- CH₃ adsorbate on the Si-terminated (011) surface of PtSi (axis setting b < a < c) precovered with 5.1 F atoms per nm², periodic surface cell of 1.58 square nanometres: rev-vdW-DF2 (remark: the surface itself rearranges; the layer rearranges into a higher form than its reference, and a lower one may exist) d_min(C–Si), adsorbate C to surface Si 1.87 Å, d_C–H of the adsorbed species 1.10 Å
- reaction Al(CH₃CH(CH₂)CH₃)3* + CuCl* → Al(CH₃CH(CH₂)CH₃)3Cl* + Cu* on Al/Cu-terminated θ-CuAl₂(101): harmonic transition-state theory on RPBE//rev-vdW-DF2 (remark: only an estimate, as no saddle converged) 200 °C forward rate constant per site at unit coverages, log10(k/s⁻¹) 5.5, 300 °C forward rate constant per site at unit coverages, log10(k/s⁻¹) 6.6, 400 °C forward rate constant per site at unit coverages, log10(k/s⁻¹) 7.4, log10 of the reverse rate constant in s⁻¹ at 300 °C, per site at unit coverages 5.5
- O vacancy with 2 N in place of 2 O beside it near the interface of Al2SiO5 on GaN(0001), 0.8 Å inside the a-Al₂SiO₅ layer, measured from interface 1 with the Ga-face (0001) of GaN: HSE06 (remark: one site in one model; includes a wider rearrangement of the stack; its depth differs with its charge; this method missed its lab check) thermodynamic charge transition level ε(0/-1) referenced to the GaN valence band maximum 2.76 eV, thermodynamic charge transition level ε(-1/-2) referenced to the GaN valence band maximum 2.81 eV
- S at the Σ9 (114)[11̄0] symmetric tilt boundary in body-centred cubic W, 1.17 solutes per nm² of boundary: r²SCAN (remark: this method missed its lab check) solute segregation energy from its most stable site in bulk W to the most favourable segregation site (negative for exothermic segregation) -3.71 eV
- hydroxylated (1̄11) face of monoclinic-phase HfO₂ with singly coordinated OH at 2.3 nm⁻² and bridging OH at 2.3 nm⁻², band of the Hf-O stretch of O bonded to two Hf and Ru (mixed with the antisymmetric Hf-O stretch of O bonded to three Hf and Ru; Ru-O stretch of O bonded to two Hf and Ru; the higher in wavenumber of 2 such; one mode per cell) at the reacting site after the step O-H* + RuCp2 → O-Ru(C5H5)* + CpH, slab model with a cell area of 1.3 nm²: rev-vdW-DF2 (remark: not checked against measurements; the product may have lower forms; less sure, as it couples to atoms that were held) infrared intensity per cell for polarization perpendicular to the surface 30 km/mol
- non-crystalline In–Ga–Zn oxide with [In]:[Ga]:[Zn] = 2:3:1, O atom (neighbours Ga at 1.85 Å (which has 4 O), Ga at 1.88 Å (5 O), In at 2.14 Å (5 O)), lower-energy rearrangement of defect-free quenched sample 2, with a broadening of 1 eV, photon energies calibrated to the peak measured for ZnO: r²SCAN with a full core hole (remark: not checked against measurements; a learned potential made the glass) cross section at the 1st of 3 maxima in the O K-edge NEXAFS spectrum 0.87 Mb, σ_abs at O K-edge peak 2 of 3 0.92 Mb, O K-edge XAS peak height (absolute cross section, 3rd of 3 peaks) 0.38 Mb
- clean (111) surface of iridium, band of the umbrella of CH3 bonded to C (2 modes per cell) at the reacting site after the step ZnEt2 → ZnEt* + Et*, slab model with a cell area of 1.0 nm²: r²SCAN+rVV10 (remark: not checked against measurements; noisy force constants; the product may have lower forms) infrared intensity per cell for polarization perpendicular to the surface 2.7 km/mol
- hafnium nitride (HfN) (space group Fm3̄m), interstitial Ir (Irᵢ) diffusion: r²SCAN (remark: not checked against measurements) activation energy for migration in three dimensions 1.63 eV, dissolution energy of Ir at the rate-limiting saddle point (reference: bulk iridium) 10.47 eV, true interstitial energy above the ground-state configuration on a host lattice site 1.22 eV, interstitial migration energy E_m along a path that never takes a substitutional site 0.41 eV
- HCO adsorbed on Mo(321) precovered with 10.8 F per nm², 1.11 nm² cell: rev-vdW-DF2 (remark: this method missed its lab check on clean surfaces; the layer rearranges into a higher form than its reference, and a lower one may exist) reaction energy to form it from the gases CH₄, H₂O and H₂ 1.34 eV, change in adsorption energy relative to the clean surface (positive = weaker binding) 1.16 eV
- β-N₄Si₃, Ge dopant on a Si site paired with a Ge dopant on a Si site, total magnetic moment 1 μB for q = -1 and 0 μB for q = -2, metastable configuration at q = -1: DD-r²SCAN (remark: it has rearranged away from the named sites; one charge is never the lowest (negative U); such values missed their lab check) vertical optical emission energy, conduction band to defect, charge -1 before capture 1.50 eV, vertical photoionization energy for electron emission from charge state -2 4.33 eV, vertical optical emission energy, defect to valence band, charge -2 before capture 2.62 eV, E_opt (vertical), hole photoionization to the valence band from charge -1 5.45 eV
- 1st TS for Si-N cleavage with H₂F₃⁻(aq) as the etching species and the Si(CH₃)(OH)₂-NHSiH₃ cluster standing in for SiCN, 3 further explicit waters, etchant at 1 mol/L, associative path; at this point: Si-F forms: ωB97M-V/SMD//B3LYP-D4 Si–N(leaving group) Wiberg bond index 0.55, IAO net charge q(Si) of the central atom 1.78 e, intrinsic atomic orbital (IAO) charge of the departing nitrogen -0.96 e, forming-bond Si–F Wiberg index 0.20
- Bi at the Σ9 (114)[1-10] symmetric tilt grain boundary in fcc Cu, substituting for Cu on the boundary plane, one solute atom per 1.08 nm²: r²SCAN (remark: this method missed its lab check) E_seg vs. substitutional solute in bulk Cu (E_seg < 0: segregation favored) -0.20 eV
- perovskite SrTiO₃/CaTiO₃ (110) superlattice, 3 and 1 cation planes in turn, stress-free, space group Pnc2, pseudocubic axes a ≤ b: PBEsol (remark: the same calculation in PBEsol on the r2SCAN+rVV10 structure missed its lab check) ion-clamped dielectric constant in the a direction 6.18, ε_∞ along b 6.18, optical permittivity ε_∞ along c 5.84
- gaseous NbH2(C2H5)Cp2: ωB97X-D3(BJ) μ 2.47 D
- the reaction Al(CH3)3Cl* + NiCl* → Al(CH3)2Cl* + Ni(CH3)Cl* on Ni(111): harmonic transition-state theory on r²SCAN+rVV10//rev-vdW-DF2 (remark: the same calculation in rev-vdW-DF2 missed its lab check on barriers; a bond is so stretched that an adsorbate may be little more than its pieces; the path may rise further; the path may not begin at the reactant's pose; only an estimate, as no saddle converged) 200 °C forward rate constant per site at unit coverages, log10(k/s⁻¹) 12.7, 300 °C forward rate constant per site at unit coverages, log10(k/s⁻¹) 12.6, 400 °C forward rate constant per site at unit coverages, log10(k/s⁻¹) 12.6
- single Cd atom on freestanding GaS monolayer with one S vacancy in the top S layer: RPBE on r²SCAN+rVV10 geometries (remark: the same calculation in r2SCAN+rVV10 missed its lab check) energy of the transition state for crossing the sheet, with the free atom as zero 2.36 eV, energy change from an adatom on the pristine sheet to the transition state for crossing the sheet 2.22 eV
- •Ga≡N3 defect near the interface of SiO₂ on polar-face Al₀.₂₅Ga₀.₇₅N, 0.6 Å into the Al0.25Ga0.75N from interface 1, the metal face, (0001), of Al0.25Ga0.75N against SiO2, total charge 0, reaction: among the atoms of Ga• + NH3, a step that breaks N-H and forms Ga-H: HISS (remark: one path at one site in one model; a more direct path may be much lower; not checked against measurements) forward barrier height 1.46 eV, activation energy for the reverse reaction, E_a,r 0.09 eV
- amorphous In-Ga-Zn oxide (In:Ga:Zn = 3:2:1), O atom (of a hydroxyl; neighbours Zn at 2.00 Å (which has 4 O), In at 2.26 Å (5 O), In at 2.34 Å (6 O); H at 0.980 Å; 0.98 Å from the defect) at interstitial H (charge -1; as a hydroxyl; nearest metals In at 2.4 Å, Zn at 2.4 Å, In at 2.5 Å, Ga at 2.6 Å and In at 3.1 Å): r²SCAN (remark: not checked against measurements; a learned potential made the glass; metals trap two of the electrons, and in HSE06 such forms are almost never as stable as charge +1; without the cell's charged background, about 0.2 eV higher per unit of positive charge; with the core hole its sign may differ) O 1s binding energy shift without final-state effects, relative to the O average in the defect-free film 0.63 eV, initial-state contribution to the O 1s binding energy shift, referenced to the same atom with no defect present 1.43 eV
- the gas-phase ligand exchange Ta(CH3O)5 + SiH3N(CH3)2 → Ta(N(CH3)2)(CH3O)4 + SiH3OCH3: collision-limit rate theory on ωB97M-V//ωB97X-D3(BJ) (remark: not checked against measurements; no saddle was found, and the real rate may be far lower) upper limit to log10 of the reaction efficiency k/k_coll at 100 °C (high-pressure limit) -1.4, upper limit to log10 of the reaction efficiency k/k_coll at 200 °C (high-pressure limit) -1.3, upper limit to log10 of the reaction efficiency k/k_coll at 300 °C (high-pressure limit) -1.2, upper limit to log10 of the reaction efficiency k/k_coll at 400 °C (high-pressure limit) -1.1
- molybdenum nitride (Mo₂N) (space group I4₁/amd), interstitial Pt (Ptᵢ) diffusion: r²SCAN net Bader charge of the Pt atom in the transition state -0.99 e, Pt magnetic moment at the saddle point 0 Bohr magnetons, defect relaxation volume in the saddle-point configuration 26.0 Å^3, closest Pt-Mo contact in the saddle-point configuration 2.26 Å, closest Pt-N contact in the saddle-point configuration 2.37 Å
- indium aluminum arsenide (InAl₃As₄) (space group P4̄3m), Re dopant on an Al site, ordered alloy: DD-RSH-CAM distance between Re and its nearest neighbor As in the +2 charge state 2.41 Å, displacement of Re from the lattice site in charge state +2 0.02 Å, distance between Re and its nearest neighbor As in the +1 charge state 2.41 Å, displacement of Re from the lattice site in charge state +1 0.01 Å, distance between Re and its nearest neighbor As in the 0 charge state 2.41 Å, displacement of Re from the lattice site in charge state 0 0.01 Å
- gas-phase ion-pair formation e⁻ + MgH(NEt2) → Mg(NEt2)⁺ (rearranged) + H⁻ + e⁻: PBE0-D3(BJ)//ωB97X-D3(BJ) (remark: not checked against measurements) reaction threshold energy from thermochemistry at 0 K 8.88 eV
- gaseous CHF2O, name: difluoromethoxy radical: binary-encounter-Bethe (BEB) theory on G0W0 levels//ωB97X-D3(BJ) (remark: not checked against measurements) 200 eV total electron ionisation (EI) cross-section 5.18 Å², 500 eV total electron ionisation (EI) cross-section 3.41 Å², 1000 eV total electron ionisation (EI) cross-section 2.17 Å²
- magnesium zinc selenide (MgZn₃Se₄) (space group P4̄3m), N dopant on a Se site, ordered alloy: HSE06 (remark: a lower state may be missing; a charge may not be stable; the host's gap may be too narrow; not checked against measurements) (+/0) thermodynamic transition level above the valence band edge 0.15 eV, (+/0) thermodynamic transition level below the conduction band edge 2.49 eV, (0/−) thermodynamic transition level above the valence band edge 0.17 eV, (0/−) thermodynamic transition level below the conduction band edge 2.47 eV
- low-cristobalite SiO₂(101) (single-silanol coverage: 4.9 nm⁻²), band of the Hf-S stretch of SH bonded to Hf (mixed with the torsion of SH bonded to Hf; one mode per cell) at the reacting site after the step O-HfI3* + H2S → O-HfI2(SH)* + HI (earlier: HfI4 binds at O-H and loses I as HI), slab model with a cell area of 1.6 nm²: rev-vdW-DF2 (remark: such values missed their lab check in r2SCAN+rVV10; the product may have lower forms; less sure, as it couples to atoms that were held) harmonic vibrational wavenumber ν̃ 329 cm-1
- amorphous In-Ga-Zn oxide (In:Ga:Zn = 1:3:2), O atom (neighbours Ga at 1.82 Å (which has 4 O), Zn at 1.90 Å (4 O), In at 2.18 Å (5 O); 3.05 Å from the defect) at an O vacancy (charge 0; the missing O was bonded to 2 Ga and 1 Zn; nearest metals Ga at 1.7 Å, Ga at 1.7 Å, Zn at 2.8 Å, Ga at 3.2 Å and Ga at 3.3 Å): LAK with a full core hole on r²SCAN geometries (remark: such values missed their lab check; a learned potential made the glass) change in oxygen K-edge X-ray absorption onset energy from that of the same atom without the defect -0.18 eV, E_centroid(with defect) − E_centroid(without defect) for the same atom's O K-edge absorption 0.02 eV
- InGaZnO₄ (R3m) doped with titanium to 4.9×10²⁰ atoms/cm³ (4% of the zinc sites), Ga and Zn on separate crystal planes, periodically arranged neutral dopants, cell fixed to the undoped r2SCAN one, spin-orbit interaction omitted: r²SCAN (remark: not checked against measurements) Fermi energy above the conduction band edge for jellium doping of the pure host to the same electron density 1.140 eV
- monoclinic Ga₂O₃, Al dopant on a Ga site paired with a Mg dopant on a Ga site, charge +1, spin 1, on the Ga site with 6 O at a mean 2.00 Å and the Ga site with 6 O at a mean 2.00 Å, about C1 symmetry: HSE06 integrated spin density summed over all Al sites -0.01 electrons, integrated spin density summed over all Ga sites -0.02 electrons, integrated spin density summed over all Mg sites -0.01 electrons, integrated spin density summed over all O sites 2.04 electrons
- wurtzite AlN co-doped with Zn (16.7% of cation sites) and Ti (16.7% of cation sites), uniform switching path through layered-hexagonal, (0001) film, ε_biax = +3%, one quasirandom Al₃₂Zn₈Ti₈N₄₈ cell: r²SCAN (remark: the same calculation in r2SCAN+rVV10 missed its lab check; real films switch at far lower fields) ideal coercive field from the steepest point of the switching energy profile, forward 16.5 MV/cm, intrinsic coercive field from max. dE/dP along the path, backward switching 15.9 MV/cm
- TiSi (space group Pnma), S migration by the interstitial mechanism, in the slowest direction, along [001]: r²SCAN+rVV10 + harmonic transition-state theory on rescaled r²SCAN geometries and vibrations (remark: not checked against measurements; most of the impurity would be trapped at vacancies, so a measured diffusivity would be lower) log10 of the diffusion coefficient in m²/s at 100 °C -36.8, log10 of the diffusion coefficient in m²/s at 400 °C -23.1, log10 of the diffusion coefficient in m²/s at 800 °C -16.8, diffusion E_a (local Arrhenius slope, 400 °C) 2.28 eV, log10 D_0 (D_0 in m²/s, T = 400 °C) -6.1
- alpha-quartz GeO2 (space group P3121), N on O's site next to N on O's site, charge +1, C1 symmetry, local vibrational mode: the 4th highest of 5, in a phonon gap: r²SCAN fraction of the mode's kinetic energy on the other of the two defect N atoms 0.33, proportion of the vibrational mode's kinetic energy carried by one atom of the defect's nitrogen pair 0.28, modal KE fraction (nearby O, higher value of 2) 0.12, kinetic energy fraction of the mode localized on a Ge neighbor at 1.96 Å from the defect N 0.02, fractional contribution of a nearby oxygen atom to the kinetic energy of the mode (lesser of 2 such contributions) 0.02, tilt of the oscillation direction away from the c-axis for the other N atom of the defect complex 51 degrees
- titanium aluminum nitride (Ti₂AlN) (space group P6₃/mmc), interstitial Au (Auᵢ) diffusion: r²SCAN gold Bader net charge in the minimum-energy state -3.15 e, μ(Au) in the lowest-energy state 0 Bohr magnetons, defect relaxation volume in the ground state 17.0 Å^3, d_min(Au-Al) in the lowest-energy configuration 2.30 Å, d_min(Au-Ti) in the lowest-energy configuration 2.82 Å